Calculations on a neutral zinc-site vacancy (VZn) (site 4 of 8) in S₃Se₃Te₂Zn₈ in P3m1 (48 atoms/cell) with r2SCAN meta-GGA (remark: doubtful: the moment doesn't fit the electron count, so bands are partly filled on this k-mesh) yield a total spin moment ms of the cell of 0.502 Bohr magnetons and a largest local spin magnetic moment μ_spin of 0.039 Bohr magnetons.
Calculations on a nanosheet of Pb₅Se₆Sn in Amm2 (1L) with r2SCAN+rVV10 yield a cleavage energy of 0.47 J/m^2.
Calculations on Al₃PtTa₂ in P6₃/mmc with DFT (PBEsol) yield a cell volume per atom of 15.3 Å3/atom.
Calculations on CoNi₅ in Amm2 with r2SCAN meta-GGA yield a N(E) within ~0.4 eV of EF of 1.258 states/eV per atom, a spin polarisation in the vicinity of the Fermi level of -76.54 % and a largest local spin magnetic moment μ_spin of 2.035 Bohr magnetons.
Calculations on the (11-20) Cd₃STe₃Zn surface in R3m (8.8 Å thick layer) with optPBE-vdW yield an ionization potential of 5.57 eV.
With PET-MAD-S 1.6+D3(BJ) (machine-learned potential), we obtain for Ge₄SSe₄Te₃ in P1 a Hill-averaged shear modulus GH of 10.68 GPa, a VRH Young's modulus of 26.17 GPa, a maximum zone-centre vibrational frequency of the computational cell of 361.6 cm^-1 and an isotropic Poisson ratio (VRH) of 0.225.
Calculations on a neutral boron-site vacancy (VB) (site 2 of 2) in B₃Ca₄LuO₁₀ in Cm (36-atom cell, chemical potentials of the pure elements) with r2SCAN+D4 yield a defect formation enthalpy ΔHf of 9.36 eV.
With HSE06 hybrid DFT, we obtain for Al substituting for Zn (3-fold site) in MgZn2WO6 in R3 (1 in 8) (remark: doubtful: it includes the strain energy of another functional's geometry) a substitution energy of -2.35 eV.
With DFT-LDA, we obtain for a neutral Sc vacancy in RbScTe2 in P63/mmc (32-atom cell, from the pure elements) (remark: doubtful: it includes the strain energy of another functional's geometry) a defect formation enthalpy ΔHf of 5.49 eV.
With DFT-LDA, we obtain for gold replacing nickel (AuNi) in Al₃NiY₃ in P-1 (1 out of 4) (remark: doubtful: the average over energy may be far from the value at the Fermi level itself, and can even change the other way) a N(E) within ~0.4 eV of EF of 0.942 states/eV per atom.
Calculations on mercury replacing gallium (HgGa) in GaMg₂N₄Sb in Pmn2₁ (1 out of 4) with PET-OMat-S (machine-learned potential) yield a substitution energy of 4.03 eV.
Calculations on W3Mo3Al2 in Pmm2 with r2SCAN+SOC yield a cell volume per atom of 15.2 Å3/atom.
Calculations on a neutral antimony-site vacancy (VSb) (site 2 of 3) in La₄Ni₃Sb₈ in Fmm2 (30 atoms/cell) with DFT (PBEsol) yield a N(E) within ~0.4 eV of EF of 0.566 states/eV per atom.
With PET-MAD-S 1.6 (machine-learned potential), we obtain for the (110) Ag₂Ta₃ surface in I4/mmm (9.5 Å thick layer) a surface energy σ of 2.03 J/m^2.
With r2SCAN+SOC, we obtain for a neutral carbon-site vacancy (VC) in AlCTa₂ in R3m (28 atoms/cell) a N(E) within ~0.4 eV of EF of 0.302 states/eV per atom.
Calculations on the (110) AgCl₆Cs₂Ga surface in Fm-3m (14.3 Å thick layer) with DFT (PBEsol) yield an electron affinity of 5.11 eV.
With DFT-LDA, we obtain for the (110) BeO surface in F-43m (5.4 Å thick layer) a surface energy σ of 1.85 J/m^2.
Calculations on the (100) Al₅Sc₂Zr surface in I4/mmm (8.2 Å thick layer) with mBEEF yield a N(E) within ~0.2 eV of EF of 0.470 states/eV per atom.
Calculations on the (001) surface of Co3Si in Cmcm (10.9 Å film) with HSE06 hybrid DFT (remark: doubtful: the cells may be in different spin or electronic states, so their differences needn't come from the stated change) yield a work function Φ of 4.40 eV.
Calculations on Ba₂Cu₂S₅Th in C2/m with r2SCAN meta-GGA yield a calculated direct band gap of 1.240 eV.
Calculations on S substituting for O in Sr2ZrAlO6 in I4/mmm (1 in 18) with DFT (PBEsol) yield a substitution energy of 3.57 eV.
Calculations on a (110)-oriented film of BiInMgSn (~7 Å thick, indexed on the ordered crystal's axes, outermost In replaced by Cd) with vdW-DF3-opt1 yield a N(E) within ~0.2 eV of EF of 0.600 states/eV per atom.
Calculations on a neutral iridium-site vacancy (VIr) (site 1 of 3) in In₃Ir₅ in Cmmm (supercell of 32 atoms, under indium-rich conditions) with r2SCAN meta-GGA yield a defect formation enthalpy ΔHf of 0.49 eV.
With DFT (PBEsol), we obtain for MgSe₂ in C2/m a closest atom–atom distance of 2.409 Å.
With r2SCAN meta-GGA, we obtain for the (010) surface of ScGaN2 in C2/m (4.6 Å film) (remark: doubtful: the cell's symmetry or starting geometry may have kept it from a lower structure) a work function Φ of 3.90 eV.
Calculations on the (110) surface of HfSnS3Se in Imm2 (10.4 Å film) with HSE12s yield an ionization potential of 6.66 eV.
With DFT-LDA, we obtain for the (10-10) Bi₂In₆Ni surface in P-62m (6.9 Å thick layer) (remark: doubtful) a N(E) within ~0.2 eV of EF of 0.471 states/eV per atom.
With DFT (PBEsol), we obtain for titanium replacing cobalt (TiCo) in D019 Co₃W (1 out of 18) a cell length a of 5.086 Å, a unit cell dimension c of 4.080 Å, an average of the 12 shortest interatomic distances from the doping site of 2.572 Å and a lattice volume change on a per-atom basis of 2.182 %.
Calculations on the (001) GaIrY surface in Pnma (15.4 Å thick layer) with HSE06 hybrid DFT yield a work function Φ of 2.88 eV.
Calculations on a neutral iridium-site vacancy (VIr) in In₇Ir₃ in Im-3m (supercell of 40 atoms, under iridium-rich conditions) with AM05 (remark: doubtful: it includes the strain energy of another functional's geometry) yield a defect formation enthalpy ΔHf of 0.42 eV.
With DFT (PBEsol), we obtain for the (110) AgNbZr₂ surface in P4/mmm (4.8 Å thick layer) a surface energy σ of 1.70 J/m^2.
Calculations on indium replacing gallium (InGa) in Al₄Ga₂P₃Sb₃ in P-4m2 (dopant: In, 25%) with WC yield a calculated widest DOS gap near the Fermi level EF of 0.286 eV and a calculated occupied-unoccupied gap of 0.286 eV.